Computed values

Formula, Space group, lab value, Method, Remark, Result
Pu2YI6, C2/m, -, r2SCAN+rVV10, -, Vzz(Y) -2.02 ×10²¹ V/m²; yttrium electric field gradient (EFG) asymmetry parameter 0.42
U2PdS4, Fdd2, -, r2SCAN meta-GGA, -, electron band mass 5.00 m_0
SrBaB12, Fm-3m, -, r2SCAN meta-GGA, "metallic, and in good metals electrons carry most of the heat", ratio of bulk to shear moduli (K/G) 1.16; P-wave velocity VP 9.14 km/s; transverse sound velocity 5.79 km/s; average sound velocity 6.37 km/s; Debye temperature 857 K; lower limit of lattice thermal conductivity 2.4 W/m·K
NbHf2C3, Pnma, -, r2SCAN meta-GGA, -, ρλ product along the least favorable axis 19.6 ×10⁻¹⁶ Ω m²
BaRu2O8, C2/m, -, HSE06 hybrid DFT, -, electron band mass 2.90 m_0
Zn8Ir2Ni, Immm, -, r2SCAN meta-GGA, -, mean net atomic charge of Ni from Bader analysis -0.27 e; mean net atomic charge of Ir from Bader analysis -1.12 e; mean net atomic charge of Zn from Bader analysis 0.31 e
CaLa2Au, Cmcm, -, r2SCAN meta-GGA, -, density of states at the Fermi level 0.94 per eV per atom
BaNaCsBr4, P2_1/m, -, r2SCAN+rVV10, -, magnitude of e²qQ/h at the Na site 1.71 MHz; frequency of the uppermost Na NQR line 0.881 MHz; Vzz(Ba) 6.81 ×10²¹ V/m²; barium electric field gradient (EFG) asymmetry parameter 0.78; magnitude of e²qQ/h at the Ba site 38.8 MHz; frequency of the uppermost Ba NQR line 21.3 MHz
LiFrS, P4/nmm, -, HSE06 hybrid DFT, -, "theoretical Eg^dir 3.26 eV; theoretical E_gap with SO coupling 3.16 eV; theoretical direct gap Eg,dir with spin-orbit coupling included 3.16 eV"
In9Fe4Sc11, Cmmm, -, r2SCAN meta-GGA, -, volume per atom 20.4 Å³/atom
AlAgY, C2/m, -, r2SCAN meta-GGA, -, ρλ product along the least favorable axis 26.7 ×10⁻¹⁶ Ω m²
ZnTe, P63mc, "ZnTe (zincblende, F-43m): bulk modulus = 51 GPa", r2SCAN+rVV10, -, bulk modulus B0 52 GPa
Bi2Pd4Hf3Sb2, I-42m, -, r2SCAN shifted to the HSE06 gap, -, theoretical absorption onset relative to the band gap 0.83 eV; direct absorption onset at α = 10 μm⁻¹ 1.49 eV; coefficient of direct absorption for 589 nm light 50 per μm; photovoltaic efficiency limit of a 0.5 μm film from direct optical transitions 6.3 %
VHfSrO5, C2/c, -, r2SCAN+U, -, 5d-projected electron count per Hf site in the occupied bands 1.7; centroid of the occupied Hf 5d PDOS (E_VBM = 0) -5.18 eV; 3d-projected electron count per V site in the occupied bands 3.0; centroid of the occupied V 3d PDOS (E_VBM = 0) -4.32 eV; 2p-projected electron count per O site in the occupied bands 5.0; centroid of the occupied O 2p PDOS (E_VBM = 0) -4.34 eV
CaGa2Al6, P4/mmm, -, r2SCAN meta-GGA, -, mean net atomic charge of Ca from Bader analysis 1.36 e; mean net atomic charge of Ga from Bader analysis -1.70 e; mean net atomic charge of Al from Bader analysis 0.34 e
MoMgB4, P6/mmm, -, r2SCAN meta-GGA, -, mean net atomic charge of Mg from Bader analysis 1.67 e; mean net atomic charge of Mo from Bader analysis 1.09 e; mean net atomic charge of B from Bader analysis -0.69 e
Pa2Se4Cl, Ima2, -, r2SCAN+rVV10, -, ρλ product along the least favorable axis 771 ×10⁻¹⁶ Ω m²; transport spin polarisation 100 %
BaLaZn2Ge2, P-3m1, -, r2SCAN meta-GGA, -, second-order elastic constant C11 133 GPa; second-order elastic constant C12 29.6 GPa; second-order elastic constant C13 28.7 GPa; second-order elastic constant C33 97.7 GPa; second-order elastic constant C44 36.8 GPa; second-order elastic constant C14 2.0 GPa
In3ZnRhLa, Pmma, -, r2SCAN meta-GGA, -, R at λ = 450 nm 51 %; R at λ = 550 nm 60 %; R at λ = 633 nm 60 %; R at λ = 650 nm 59 %
Fe3S8, R-3, -, r2SCAN meta-GGA, -, shear modulus G 89.5 GPa; E 210 GPa; Poisson coefficient 0.17; volumetric mass density 4.26 g/cc; hydrostatic bulk modulus 107 GPa; universal elastic anisotropy (AU) 0.27
TlCdO5As, C2/c, -, r2SCAN meta-GGA, -, m*h (6° off [101]) 1.5 m_0; hole effective mass along b 1.5 m_0; m*h (6° off [10−1]) 4.1 m_0
Ag5MgBa6, Cmmm, -, r2SCAN meta-GGA, -, average Bader volume per Ba atom 31.3 Å³; average Bader volume per Mg atom 36.0 Å³; average Bader volume per Ag atom 39.6 Å³
In12RhSc4, Im-3m, -, r2SCAN meta-GGA, -, "optical dielectric constant (real part, 633 nm) -2.3; imaginary relative permittivity (2nk) at 633 nm 23"
Sr2Nb2O7, Cmcm, -, r2SCAN meta-GGA, -, second-order elastic constant C44 34.1 GPa; second-order elastic constant C55 102 GPa; second-order elastic constant C66 67.3 GPa